Computed values

| Formula | Case | Functional | Remark | Result |
|---|---|---|---|---|
| the aqueous cleavage of the Si-Si bond of Si(SiH3)F2-SiH3 (a cluster model of silicon) by F⁻ | 6 further explicit waters, etchant at 1 mol/L, an alternative to the lowest path found, associative path | PBE0-D3(BJ)/SMD//B3LYP-D4 | this method missed its lab check | effective activation Gibbs energy at 25 °C (maximum rise above the lowest preceding minimum, reactants included) 63.7 kJ/mol |
| hydrolytic cleavage of the aluminum–arsenic bond of the AlAs model compound Al(OH)2(H2O)-AsH2 by H2O in an aqueous medium | 3 extra explicit H2O, pure water, hydrolysis reaction | PBE0-D3(BJ)/SMD//B3LYP-D4 | this method missed its lab check; the metal has fewer neighbors than in many solids, so may react far more easily than its film; the metal may hold too few waters; ωB97M-V's barriers on metals are below measured ones | effective activation Gibbs energy at 25 °C (maximum rise above the lowest preceding minimum, reactants included) 42.0 kJ/mol; log10 of the per-bond transition state theory rate in s⁻¹ at 25 °C in pure H2O 5.4 |
| cleavage of the Si-H bond of SiH(GeH3)2-H (a cluster model of SiGe) by HF2⁻ with NH4⁺ in aqueous solution | 3 extra explicit H2O, [preassociated etchant] = 1 M, associative mechanism | ωB97M-V/SMD//B3LYP-D4 | this method missed its lab check | effective activation Gibbs energy at 25 °C (maximum rise above the lowest preceding minimum, reactants included) 83.4 kJ/mol; log10(k_Eyring/s⁻¹) per bond at 25 °C with 1 mol/L pre-associated etchant -1.8 |
| aqueous cleavage of the Si-O bond of Si(OH)3-OB(OH)2 (a cluster model of borosilicate glass) by HO2⁻ (keeping its O-O bond) | with 3 extra explicit water molecules and 1 M etchant, via an associative route | ωB97M-V/SMD//B3LYP-D4 | this method missed its lab check | effective activation Gibbs energy at 25 °C (maximum rise above the lowest preceding minimum, reactants included) 51.3 kJ/mol; lg(k/s⁻¹) per bond from Eyring theory at 25 °C and c(etchant) = 1 mol/L 3.8; log10 of the bimolecular Eyring rate constant per bond (L mol⁻¹ s⁻¹, 25 °C, dilute limit) 7.3 |
| Ge-Ge scission by HF2⁻(aq) (Ge model cluster: Ge(OH)F2-GeH3) | with 3 extra explicit water molecules and 1 M etchant, via an associative route | r2SCAN-D4/SMD//B3LYP-D4 | this method missed its lab check; B3LYP-D4 and ωB97M-V disagree, so the saddle may be misplaced; ωB97M-V's barriers for Ge and SiGe are far above those from measured etch rates | effective activation Gibbs energy at 25 °C (maximum rise above the lowest preceding minimum, reactants included) 123.5 kJ/mol; lg(k/s⁻¹) per bond from Eyring theory at 25 °C and c(etchant) = 1 mol/L -8.8 |
| cleavage of the Ge-H bond of GeH(SiH3)2-H (a cluster model of SiGe) by OH⁻ with N(CH3)4⁺ in aqueous solution | 1 M pre-complexed etchant, +3 explicit H2O, direct reaction, no adduct formed | r2SCAN-D4/SMD//B3LYP-D4 | this method missed its lab check; rough, as its top isn't a saddle; ωB97M-V's barriers for Ge and SiGe are far above those from measured etch rates | effective activation Gibbs energy at 25 °C (maximum rise above the lowest preceding minimum, reactants included) 133.1 kJ/mol; log10(k_Eyring/s⁻¹) per bond at 25 °C with 1 mol/L pre-associated etchant -10.5 |
| the aqueous cleavage of the Ge-Si bond of GeH2(SiH3)-SiH3 (a cluster model of SiGe) by F⁻ | 4 further explicit waters, etchant at 1 mol/L, direct path with no adduct | ωB97M-V/C-PCM//B3LYP-D4 | this method missed its lab check; ωB97M-V's barriers for Ge and SiGe are far above those from measured etch rates | effective activation Gibbs energy at 25 °C (maximum rise above the lowest preceding minimum, reactants included) 163.8 kJ/mol; lg(k/s⁻¹) per bond from Eyring theory at 25 °C and c(etchant) = 1 mol/L -15.9 |
| aqueous cleavage of the Si-O bond of Si(OH)3-OGe(OH)3 (a cluster model of SiGe's oxide) by HO2⁻ (keeping its O-O bond) | with 3 extra explicit water molecules and 1 M etchant, via an associative route | r2SCAN-D4/SMD//B3LYP-D4 | this method missed its lab check | effective activation Gibbs energy at 25 °C (maximum rise above the lowest preceding minimum, reactants included) 54.9 kJ/mol; lg(k/s⁻¹) per bond from Eyring theory at 25 °C and c(etchant) = 1 mol/L 3.2 |
| the aqueous cleavage of the Si-Si bond of SiF3-SiH2F (a cluster model of silicon) by HF | 3 further explicit waters, etchant at 1 mol/L, associative path | PBE0-D3(BJ)/SMD//B3LYP-D4 | this method missed its lab check | free energy of activation ΔG_act (25 °C, max. rise from reactants or any prior minimum, even off-path) 106.1 kJ/mol; lg(k/s⁻¹) per bond from Eyring theory at 25 °C and c(etchant) = 1 mol/L -5.8 |
| aqueous-phase Si–N bond cleavage by H2O in the silicon nitride model cluster Si(OH)3-NHSiH3 | alt. to lowest path found, associative mechanism, pure H₂O, 2 additional explicit H₂O | DLPNO-CCSD(T)/CBS//B3LYP-D4 plus ωB97M-V/SMD solvation | this method missed its lab check; ωB97M-V's Si-N barriers are far below those from measured etch rates | effective activation Gibbs energy at 25 °C (maximum rise above the lowest preceding minimum, reactants included) 116.0 kJ/mol |
| the aqueous cleavage of the Si-O bond of Si(CH2OH)(OH)2-OSiH3 (a cluster model of a low-k film or a silane's monolayer) by HF with H3O⁺ | 3 further explicit waters, etchant at 1 mol/L, its parts already together, associative path | ωB97M-V/C-PCM//B3LYP-D4 | this method missed its lab check | effective activation Gibbs energy at 25 °C (maximum rise above the lowest preceding minimum, reactants included) 53.3 kJ/mol; log10(k_Eyring/s⁻¹) per bond at 25 °C with 1 mol/L pre-associated etchant 3.5 |
| aqueous Si–H bond cleavage in SiH3-H by H2O with the assistance of NH3 | extra explicit waters: 3, etchant: 1 M, mechanism: associative, path: alternative to the lowest found | PBE0-D3(BJ)/SMD//B3LYP-D4 | this method missed its lab check | effective activation Gibbs energy at 25 °C (maximum rise above the lowest preceding minimum, reactants included) 81.7 kJ/mol |
| the aqueous cleavage of the Ge-Ge bond of GeH(GeH3)(OH)-GeH3 (a cluster model of germanium) by NH2O⁻ | 3 further explicit waters, etchant at 1 mol/L, associative path | ωB97M-V/C-PCM//B3LYP-D4 | this method missed its lab check; ωB97M-V's barriers for Ge and SiGe are far above those from measured etch rates | effective activation Gibbs energy at 25 °C (maximum rise above the lowest preceding minimum, reactants included) 64.8 kJ/mol; lg(k/s⁻¹) per bond from Eyring theory at 25 °C and c(etchant) = 1 mol/L 1.4 |
| NH3-aided attack of water that breaks the Ge–Ge bond of the Ge cluster model Ge(GeH3)3-GeH3 in the aqueous phase | extra explicit H2O: 3, etchant: 1 mol/L, pathway: direct, no adduct | ωB97M-V/C-PCM//B3LYP-D4 | this method missed its lab check; ωB97M-V's barriers for Ge and SiGe are far above those from measured etch rates | effective activation Gibbs energy at 25 °C (maximum rise above the lowest preceding minimum, reactants included) 156.4 kJ/mol; lg(k/s⁻¹) per bond from Eyring theory at 25 °C and c(etchant) = 1 mol/L -14.6 |
| wet chemical oxidation of the Si-Si bond in silicon (cluster model SiH2(OH)-SiF3) by aqueous HO2⁻ | reactants plus 3 explicit H2O, etchant conc. 1 M, multistep oxidative route | PBE0-D3(BJ)/SMD//B3LYP-D4 | this method missed its lab check; counts from a minimum that may not be reached | free energy of activation ΔG_act (25 °C, max. rise from reactants or any prior minimum, even off-path) 52.0 kJ/mol; lg(k/s⁻¹) per bond from Eyring theory at 25 °C and c(etchant) = 1 mol/L 3.7 |
| the aqueous cleavage of the Ge-Si bond of GeH2(SiH3)-SiH3 (a cluster model of SiGe) by water | 6 further explicit waters, in pure water, an alternative to the lowest path found, direct path with no adduct | r2SCAN-D4/SMD//B3LYP-D4 | this method missed its lab check; rough, as a constrained structure stands in for a saddle; ωB97M-V's barriers for Ge and SiGe are far above those from measured etch rates | effective activation Gibbs energy at 25 °C (maximum rise above the lowest preceding minimum, reactants included) 189.7 kJ/mol |